1. CuAuSn in I4/mmm, +1.5% biaxial strain in the (001) plane: MS-PBEl V/N 18.0 Å³ per atom
2. InGa4Bi5 in I-4m2: DFT (r2SCAN) lowest zone-centre optic mode frequency (negative when imaginary) 26.32 cm^-1
3. Nb6NiGa in Pm-3: DFT-PBEsol VRH Poisson's ratio 0.320, longitudinal wave speed cL in a polycrystal 5.744 km/s, polycrystalline transverse sound velocity 2.955 km/s, θD from the mean sound velocity 388.4 K
4. Sn2HfSiO8 in Cmmm: DFT-PBEsol lowest zone-centre optic mode frequency (negative when imaginary) 64.25 cm^-1, average high-frequency dielectric constant 4.474, directionally averaged lattice thermal conductivity κL at 300 K 10.45 W/(m·K), directionally averaged lattice thermal conductivity at 300 K without isotope scattering 10.58 W/(m·K), isotropically averaged refractive index n(λ → ∞) 2.115
5. BeHgS2 in Cm: N12 calculated electronic band gap 1.38 eV
6. Rb6ICl5 in P-62m: DFT-PBEsol me* 0.40 m_e
7. Ca4N2HI in R-3m: HISS calculated lowest direct band-gap energy E_dir 3.696 eV
8. BaYTe2 in P4/mmm: DFT (r2SCAN) ρλ figure of merit for basal-plane transport 23.08 10⁻¹⁶ Ω m², ρλ along the c-axis 25.16 10⁻¹⁶ Ω m²
9. MgHg4Se2Te3 in I-4m2: DFT (r2SCAN) formation energy per atom -0.45 eV/atom
10. Na2GeN2 in I4/mmm: GAM V/N 17.5 Å³ per atom
11. YSc3GaN5 in R3m: PET-OMat-S (machine-learned potential) VRH shear modulus G 88.84 GPa, Young's modulus E in the Hill approximation 229.1 GPa, single-crystal elastic constant C11 344.7 GPa, single-crystal elastic constant C12 118.2 GPa, single-crystal elastic constant C13 83.34 GPa, single-crystal elastic constant C33 372.6 GPa
12. rock-salt zinc oxide: GLLB-SC calculated lowest direct band-gap energy E_dir 3.418 eV [experiment: ZnO (P63mc): band gap = 3.37 eV (300 K)]
13. Ag2LiInBr2Cl4 in P1, in the unit cell of Na2LiInBr2Cl4: DFT-PBEsol lowest zone-centre optic mode frequency (negative when imaginary) 23.11 cm^-1, average high-frequency dielectric constant 3.881, isotropically averaged refractive index n(λ → ∞) 1.970
14. yttrium nitride (YN) in P6_3/mmc: DFT (r2SCAN) calculated electronic band gap 1.12 eV [experiment: YN (Fm-3m): band gap = 1.5 eV]
15. Pd5Mg in P-62m, in the unit cell of Pd5Zn: DFT-PBEsol resistivity ρ at 300 K 17.6 uOhm cm
16. Hf3PtSe6Te2 in P2/m: HSE06+D3(BJ) formation energy per atom -1.15 eV/atom
17. Sc3Pt2Al in Immm: MACE-MPA-0 (machine-learned potential) bulk modulus 107 GPa
18. Al2SSe2 in Imm2: PET-OMat-S (machine-learned potential) formation energy per atom -0.91 eV/atom
19. silicon carbide (SiC) in Imm2, +2.25% biaxial strain parallel to (010), zero out-of-plane strain: WC calculated electronic band gap 0.39 eV [experiment: unstrained SiC (hexagonal, c = 1.5117 nm, P63mc): band gap = 2.86 eV (300 K)]
20. MgPt2In in I4/mmm, (001) plane strained biaxially by -1.5%: DFT (r2SCAN) V/N 16.2 Å³ per atom
21. half-Heusler MgPtSn: DFT-PBEsol V/N 20.6 Å³ per atom
22. HgZn4S5 in I-4, +1.6% biaxial strain parallel to (001), zero out-of-plane strain: DFT-PBEsol (remark: without LO-TO splitting) highest-frequency Γ mode without LO–TO splitting 310 cm^-1
23. ZrTiClF5 in I4mm: hybrid DFT (HSE06) (remark: not the ground state) calculated electronic band gap 1.96 eV
24. Ba2F5 in Ibam: PET-MAD-S 1.6 (machine-learned potential) lowest zone-centre optic mode frequency (negative when imaginary) 70.40 cm^-1